First-principles data

At the DFT-r2SCAN level, triclinic BaCu4N2 (#2) shows a density of 6.76 g/cm³, an energy above competing phases of 59 meV/atom, a cohesive energy of 4.12 eV/atom and a states at Fermi level of 0.29 per eV per atom. According to DFT-r2SCAN, MgTiNb2 (P4/nmm) has a density of 5.63 g/cm³, an energy above competing phases of 36 meV/atom, a cohesive energy of 4.78 eV/atom and a states at Fermi level of 1.21 per eV per atom. At the DFT-r2SCAN level, monoclinic BaSrBiF7 (#12) (no spin) shows a density of 5.88 g/cm³ and a cohesive energy of 4.82 eV/atom. At the DFT-r2SCAN level, triclinic V3In2Sn5 (#2) shows a density of 7.40 g/cm³, an energy above competing phases of 32 meV/atom, a cohesive energy of 3.57 eV/atom and a states at Fermi level of 0.41 per eV per atom. At the DFT-r2SCAN level, monoclinic ZnGa2GeN4 (#7) shows a density of 6.10 g/cm³ and a cohesive energy of 4.27 eV/atom. According to DFT-r2SCAN, ScW2Ge (P42/n) has a density of 11.98 g/cm³, an energy above competing phases of 392 meV/atom, a cohesive energy of 6.02 eV/atom and a states at Fermi level of 0.52 per eV per atom. According to DFT-r2SCAN, GaMo3N5 (Pna21) has a density of 7.24 g/cm³, an energy above competing phases of 72 meV/atom, a cohesive energy of 5.36 eV/atom and a states at Fermi level of 0.07 per eV per atom. At the DFT-r2SCAN level, BaRu6O12 (P4/n) shows a density of 6.73 g/cm³, an energy above competing phases of 13 meV/atom, a cohesive energy of 5.26 eV/atom and a states at Fermi level of 0.30 per eV per atom. At the DFT-r2SCAN level, trigonal Co2Pt (#164) shows a density of 13.77 g/cm³, an energy above competing phases of 130 meV/atom, a cohesive energy of 5.04 eV/atom and a states at Fermi level of 0.73 per eV per atom. According to r²SCAN+rVV10, trigonal Sn5Te4 (#164) has a density of 6.52 g/cm³, an energy above competing phases of 20 meV/atom, a cohesive energy of 3.27 eV/atom and a states at Fermi level of 0.07 per eV per atom. According to DFT-r2SCAN, monoclinic BaCo2SnN2 (#14) has a density of 6.15 g/cm³, an energy above competing phases of 1 meV/atom, a cohesive energy of 4.40 eV/atom and a states at Fermi level of 0.28 per eV per atom. At the DFT-r2SCAN level, rhombohedral CoPdCu3Zn3 (#160) shows a density of 9.09 g/cm³, an energy above competing phases of 73 meV/atom, a cohesive energy of 3.25 eV/atom and a states at Fermi level of 0.27 per eV per atom. At the DFT-r2SCAN level, tetragonal VCr3Si8 (#123) shows a density of 5.04 g/cm³, an energy above competing phases of 27 meV/atom, a cohesive energy of 4.66 eV/atom and a states at Fermi level of 0.22 per eV per atom. According to r²SCAN+rVV10, SnWO5 (P21/c) has a density of 7.58 g/cm³, an energy above competing phases of 62 meV/atom and a cohesive energy of 5.84 eV/atom. At the r²SCAN+rVV10 level, trigonal YMgCl4 (#164) shows a density of 2.98 g/cm³, an energy above competing phases of 36 meV/atom and a cohesive energy of 4.20 eV/atom. At the DFT-r2SCAN level, orthorhombic LaAuRuO4 (#26) shows a density of 8.15 g/cm³, an energy above competing phases of 103 meV/atom and a cohesive energy of 5.42 eV/atom. At the DFT-PBEsol level, tetragonal La2PdGe2 (#141) shows a density of 7.36 g/cm³ and a states at Fermi level of 0.55 per eV per atom. At the DFT-PBEsol level, monoclinic Ba10Ir3O18(O2) (#5) shows a density of 6.90 g/cm³ and an energy above competing phases of 21 meV/atom. According to r²SCAN+rVV10, monoclinic W2SiO6 (#12) has a density of 7.14 g/cm³, an energy above competing phases of 72 meV/atom and a cohesive energy of 6.68 eV/atom. At the DFT-r2SCAN level, monoclinic VSi17N24 (#6) shows a density of 3.24 g/cm³, an energy above competing phases of 31 meV/atom and a cohesive energy of 5.98 eV/atom. At the DFT-r2SCAN level, monoclinic Na3Mn2P3 (#14) shows a density of 2.91 g/cm³, an energy above competing phases of 16 meV/atom and a cohesive energy of 3.13 eV/atom. According to DFT-r2SCAN, cubic PtGeF6 (#225) has a density of 4.94 g/cm³, an energy above competing phases of 112 meV/atom and a cohesive energy of 3.77 eV/atom. According to r²SCAN+rVV10, orthorhombic BeGa2Te2 (#52) has a density of 5.18 g/cm³, an energy above competing phases of 60 meV/atom and a cohesive energy of 3.28 eV/atom. At the r²SCAN+rVV10 level, orthorhombic Rb3SbTe4 (#62) shows a density of 4.27 g/cm³, an energy above competing phases of 26 meV/atom and a cohesive energy of 2.72 eV/atom. At the r²SCAN+U level, monoclinic NiFeHfO5 (#14) shows a density of 7.48 g/cm³ and an energy above competing phases of 86 meV/atom. According to r²SCAN+rVV10, orthorhombic LaAuSe (#62) has a density of 8.86 g/cm³, an energy above competing phases of 133 meV/atom and a cohesive energy of 5.09 eV/atom. According to DFT-r2SCAN, rhombohedral W2OsC (#166) has a density of 18.22 g/cm³, an energy above competing phases of 263 meV/atom, a cohesive energy of 7.76 eV/atom and a states at Fermi level of 0.43 per eV per atom. At the DFT-r2SCAN level, monoclinic Ba2HfNbTe6 (#10) shows a density of 6.16 g/cm³, an energy above competing phases of 108 meV/atom, a cohesive energy of 4.25 eV/atom and a states at Fermi level of 0.44 per eV per atom. At the r²SCAN+rVV10 level, Cu2MgSiTe3S (Cm) shows a density of 4.97 g/cm³, an energy above competing phases of 88 meV/atom and a cohesive energy of 3.59 eV/atom. At the DFT-PBEsol level, CaNbO3 (Pnma) shows a density of 4.98 g/cm³, an energy above competing phases of 54 meV/atom and a states at Fermi level of 0.33 per eV per atom. According to r²SCAN+rVV10, orthorhombic NiSi2S5 (#63) has a density of 2.83 g/cm³, an energy above competing phases of 32 meV/atom and a cohesive energy of 4.41 eV/atom. According to DFT-r2SCAN, hexagonal HoRh3B2 (#191) has a density of 10.56 g/cm³, an energy above competing phases of -4 meV/atom and a states at Fermi level of 0.35 per eV per atom.